Computed values

With RPBE ΔSCF on r2SCAN+rVV10 geometries, we obtain for an N atom (bonded to 2 C and Ta; one of 2 alike) of intact adsorbed Ta(NMe2)5 on clean (0001) surface of ruthenium (coverage 0.99 per nm²) (remark: its lab check passed, but had no case like this; at best metastable, as a reacted form is lower; the hole is probably overscreened in this small cell; a charge-transfer final state, so the main line may lie higher) a core-level N 1s binding energy (from the Fermi level, calibrated to one measured line) of 397.82 eV.

Calculations on an N atom (in H8NSi3; bonded to 3 Si, and to Al of the surface) of reacted trisilylamine (split into H8NSi3 (on Al and O) and H (on Al)) on pristine α-Al2O3(0001) (coverage 0.73 per nm²) with PBEsol ΔSCF on r2SCAN+rVV10 geometries (remark: its lab check passed, but had no case like this; other products may be lower) yield a core-level N 1s binding energy (from the vacuum level of the adsorbate-free surface, calibrated to one measured line) of 402.78 eV.

With r2SCAN ΔSCF on r2SCAN+rVV10 geometries, we obtain for an N atom (bonded to 2 C, and to Al of the surface) of intact adsorbed pyridine on pristine NiAl (110) facet (coverage 1.08 per nm²) (remark: its lab check passed, but had no case like this) a core-level N 1s binding energy (from the Fermi level, calibrated to one measured line) of 399.37 eV.

With HSE06 ΔSCF on r2SCAN+rVV10 geometries, we obtain for a surface N atom (bonded to 2 H and Si, and to Hf of the adsorbate; donating an H bond to N; level with the adsorbate-free surface's top heavy atom; one of 3 alike) beside the adsorbed product of the step N-H* + HfCl4 → N-HfCl3* + HCl on β-Si3N4(0001) with 6.0 NH2 and 6.0 NH per nm² (coverage 0.67 per nm²) (remark: its lab check passed, but had no case like this; the product may have lower forms) a core-level N 1s binding energy (from the vacuum level of the adsorbate-free surface, calibrated to one measured line) of 402.27 eV and a core-level N 1s binding-energy shift (relative to the substrate's own line) of 1.83 eV.

With r2SCAN ΔSCF on r2SCAN+rVV10 geometries, we obtain for an N atom (bonded to 2 C and Zr, and to Si of the surface; one of 3 alike) of intact adsorbed Zr(NEtMe)4 on Si-terminated bare CoSi2(111) surface (outermost trilayer Si-Co-Si) (coverage 0.91 per nm²) (remark: its lab check passed, but had no case like this) a core-level N 1s binding energy (from the Fermi level, calibrated to one measured line) of 398.78 eV.

With PBEsol ΔSCF on r2SCAN+rVV10 geometries, we obtain for an N atom (in a molecule with no bond to the surface; bonded to 2 C and Si; accepting an H bond from O; one of 2 alike) of intact adsorbed SiH(NMe2)3 on amorphous SiO2 surface with OH at an areal density of 4.1 nm⁻² (coverage 0.69 per nm²) (remark: its lab check passed, but had no case like this; one small patch, and a learned potential made the glass; the surface is metastable, as it has a lower form) a core-level N 1s binding energy (from the vacuum level of the adsorbate-free surface, calibrated to one measured line) of 404.47 eV.

Calculations on an N atom (in C2H6N; bonded to 2 C, and to 2 Mo of the surface) of the adsorbed product of the step SiMe3* → SiMe2* + Me* (earlier: SiMe3(NMe2) dissociates at its bond to NMe2) on clean (110) surface of molybdenum (coverage 0.89 per nm²) with RPBE ΔSCF on r2SCAN+rVV10 geometries (remark: its lab check passed, but had no case like this; the product may have lower forms) yield a core-level N 1s binding energy (from the Fermi level, calibrated to one measured line) of 398.50 eV.

With RPBE ΔSCF on r2SCAN+rVV10 geometries, we obtain for an N atom (bonded to 2 H and C, and to Ru of the surface) of intact adsorbed MeNH2 on pristine RuAl (110) facet (coverage 1.00 per nm²) (remark: its lab check passed, but had no case like this) a core-level N 1s binding energy (from the Fermi level, calibrated to one measured line) of 400.09 eV.

With RPBE ΔSCF on r2SCAN+rVV10 geometries, we obtain for an N atom (bonded to H and 2 C) of gaseous N,N'-dimethylacetamidine (HMe-amd) (isolated molecule) a core-level N 1s binding energy (from the vacuum level, calibrated to one measured line) of 405.06 eV and a core-level N 1s binding-energy shift (relative to N bonded to 3 H in gaseous NH3) of -0.46 eV.

Calculations on an N atom (in C6H18HfN3; bonded to 2 C and Hf; one of 2 alike) of the adsorbed product of the step Hf(NMe2)4 → Hf(NMe2)3* + NMe2* on bare hexagonal La2O3(0001) (coverage 0.83 per nm²) with HSE06 ΔSCF on r2SCAN+rVV10 geometries (remark: its lab check passed, but had no case like this; the product may have lower forms; a little less sure, as it converged slowly) yield a core-level N 1s binding energy (from the vacuum level of the adsorbate-free surface, calibrated to one measured line) of 401.51 eV.

With r2SCAN ΔSCF on r2SCAN+rVV10 geometries, we obtain for a surface N atom (bonded to H and Al, and to Si of the adsorbate; level with the adsorbate-free surface's top heavy atom) beside the adsorbed product of the step N-H* + SiH2Cl2 → N-SiH2Cl* + HCl on NH2/H-terminated AlN(10-10) (one NH2 on each top-layer Al, one H on each top-layer N) (coverage 1.08 per nm²) (remark: its lab check passed, but had no case like this; the product may have lower forms) a core-level N 1s binding energy (from the vacuum level of the adsorbate-free surface, calibrated to one measured line) of 400.94 eV, a core-level N 1s binding-energy shift (relative to the substrate's own line) of 0.07 eV, an initial-state part of the N 1s shift (relative to the substrate's own line) of -0.58 eV and a final-state (screening) part of the N 1s shift (relative to the substrate's own line) of 0.65 eV.

Calculations on an N atom (in C6H18N3Sn; bonded to 2 C and Sn, and to Hf of the surface) of the adsorbed product of the step O-H* + Sn(NMe2)4 → O-Sn(NMe2)3* + HNMe2 on hydroxyl-covered monoclinic HfO2(001) with a bridging OH density of 7.6 × 10¹⁴ cm⁻² (coverage 0.95 per nm²) with HSE06 ΔSCF on r2SCAN+rVV10 geometries (remark: its lab check passed, but had no case like this; the product may have lower forms) yield a core-level N 1s binding energy (from the vacuum level of the adsorbate-free surface, calibrated to one measured line) of 403.32 eV.

Calculations on an N atom (in C2H6N; bonded to 2 C, and to Si of the surface) of reacted Sn(NMe2)4 (split into C6H19N3Sn (with H from the slab, on Si) and C2H6N (on Si)) on Si(100)-(2×1), with one OH and one H on each dimer, and every OH on the same side of the row (coverage 0.85 per nm²) with HSE06 ΔSCF on r2SCAN+rVV10 geometries (remark: its lab check passed, but had no case like this; other products may be lower) yield a core-level N 1s binding energy (from the vacuum level of the adsorbate-free surface, calibrated to one measured line) of 403.01 eV.

With RPBE ΔSCF on r2SCAN+rVV10 geometries, we obtain for an N atom (in NO; bonded to O, and to 3 Cu of the surface) of reacted FNO (split into F (on Cu) and NO (on Cu)) on bare Cu(111) (coverage 1.14 per nm²) (remark: its lab check passed, but had no case like this; other products may be lower) a core-level N 1s binding energy (from the Fermi level, calibrated to one measured line) of 399.33 eV.

Calculations on an N atom (bonded to 3 F, and to Ti of the surface) of intact adsorbed NF3 on bare C54-TiSi2(001) (coverage 0.64 per nm²) with PBEsol ΔSCF on r2SCAN+rVV10 geometries (remark: its lab check passed, but had no case like this; the thin slab distorts; the surface is metastable, as it has a lower form; at best metastable, as a reacted form is lower) yield a core-level N 1s binding energy (from the Fermi level, calibrated to one measured line) of 404.97 eV.

Calculations on an N atom (bonded to H, and to 3 Ir of the surface) of intact adsorbed NH on clean (111) surface of iridium (coverage 0.98 per nm²) with RPBE ΔSCF on r2SCAN+rVV10 geometries yield a core-level N 1s binding energy (from the Fermi level, calibrated to one measured line) of 398.15 eV.

With r2SCAN ΔSCF on r2SCAN+rVV10 geometries, we obtain for an N atom (in C6H18N3Ti; bonded to 2 C and Ti, and to Ga of the surface) of the adsorbed product of the step O-H* + Ti(NMe2)4 → O-Ti(NMe2)3* + HNMe2 on amorphous InGaZnO4 surface with OH at an areal density of 6.9 nm⁻² (coverage 0.86 per nm²) (remark: its lab check passed, but had no case like this; one small patch, and a learned potential made the glass; the surface is metastable, as it has a lower form; the product may have lower forms) a core-level N 1s binding energy (from the vacuum level of the adsorbate-free surface, calibrated to one measured line) of 403.36 eV.

Calculations on an N atom (bonded to 2 C and Nb; N-C 1.44 to 1.45 Å, N-Nb 2.03 Å; one of 4 alike) of gaseous pentakis(dimethylamido)niobium (Nb(NMe2)5) (isolated molecule) with RPBE ΔSCF on r2SCAN+rVV10 geometries (remark: its lab check passed, but lacked some of these elements) yield a core-level N 1s binding energy (from the vacuum level, calibrated to one measured line) of 402.58 eV and a core-level N 1s binding-energy shift (relative to N bonded to 3 H in gaseous NH3) of -2.94 eV.

With HSE06 ΔSCF on r2SCAN+rVV10 geometries, we obtain for an N atom (in C2H7NOZr; bonded to 2 C and Zr, and to Zr of the surface) of the adsorbed product of the step (O)2Zr(NMe2)2* + H2O → (O)2Zr(NMe2)(OH)* + HNMe2 (earlier: Zr(NMe2)4 binds at O-H and loses NMe2 as HNMe2, then the grafted group loses NMe2 as HNMe2 to another O-H) on hydroxyl-covered monoclinic ZrO2(-111) with a bridging OH density of 4.5 × 10¹⁴ cm⁻² (coverage 0.75 per nm²) (remark: its lab check passed, but had no case like this; the product may have lower forms) a core-level N 1s binding energy (from the vacuum level of the adsorbate-free surface, calibrated to one measured line) of 402.25 eV.

Calculations on a surface N atom (bonded to 5 Ta, and to Mo of the adsorbate; 0.6 Å below the adsorbate-free surface's top heavy atom) beside intact adsorbed MoF6 on clean cubic TaN(100) in a distorted geometry (coverage 0.65 per nm²) with RPBE ΔSCF on r2SCAN+rVV10 geometries (remark: its lab check passed, but had no case like this; the thin slab distorts; the surface is metastable, as it has a lower form; the slab is probably too thin, so it may be 0.4 eV off; at best metastable, as a reacted form is lower) yield a core-level N 1s binding energy (from the Fermi level, calibrated to one measured line) of 397.73 eV and a core-level N 1s binding-energy shift (relative to the substrate's own line) of -0.72 eV.

With r2SCAN ΔSCF on r2SCAN+rVV10 geometries, we obtain for an N atom (in H5NSi3; bonded to 3 Si, and to Co of the surface) of reacted trisilylamine (split into H8NSi3 (on Co) and H (on Co)) on clean (0001) surface of cobalt (coverage 1.19 per nm²) (remark: its lab check passed, but had no case like this; other products may be lower) a core-level N 1s binding energy (from the Fermi level, calibrated to one measured line) of 397.20 eV.

With PBEsol ΔSCF on r2SCAN geometries, we obtain for the mean line of the regular N atoms inside the electrode in a stack of HfO2 (monoclinic, (010) orientation) between TiN(001) electrode layers (remark: one small model of the interface; the stack has a lower, rebuilt form) a core-level N 1s binding energy (from the Fermi level, calibrated to one measured line) of 397.26 eV.

With RPBE ΔSCF on r2SCAN+rVV10 geometries, we obtain for an N atom (bonded to 2 H, and to Ti of the surface) of intact adsorbed NH2 on bare TiN(100) (coverage 0.86 per nm²) (remark: its lab check passed, but had no case like this; the hole is probably overscreened in this small cell) a core-level N 1s binding energy (from the Fermi level, calibrated to one measured line) of 397.62 eV and a core-level N 1s binding-energy shift (relative to the substrate's own line) of 0.40 eV.

Calculations on an N atom (bonded to 5 Ti at 2.04 to 2.16 Å; 4.0 Å from the defect's centre; in the electrode's outer plane) at Y on Al's site (3.6 Å into the amorphous Al2O3 from the electrode's outer plane) in a stack of TiN(001)/a-Al2O3/TiN(001) (+5.2 O/nm²) with PBEsol ΔSCF on r2SCAN geometries (remark: atoms' shifts narrowly missed their lab check; one small model of the interface; the stack has a lower, rebuilt form; includes a wider rearrangement of the stack; atoms move off their sites) yield a core-level N 1s binding energy (from the Fermi level, calibrated to one measured line) of 396.55 eV, a core-level N 1s binding-energy shift (relative to the mean line inside the electrode without the defect) of -0.94 eV, an initial-state part of the N 1s shift (relative to the mean line inside the electrode without the defect) of -0.84 eV and a final-state (screening) part of the N 1s shift (relative to the mean line inside the electrode without the defect) of -0.10 eV.